Computed values

DFT-r2SCAN predicts that an O atom (bonded to 2 In and 2 Zn; 3.94 Å from the defect) at interstitial H (charge +1; as a hydroxyl; nearest metals Ga at 2.4 Å, Zn at 2.4 Å, Zn at 2.6 Å, Zn at 2.9 Å and Zn at 3.2 Å) in InGaZnO4 (amorphous, quench rate = 270 K/ps) (remark: such values missed their lab check; a learned potential made the glass) has a NQCC C_Q for ¹⁷O of 3.22 MHz and an electric field gradient asymmetry parameter of 0.84.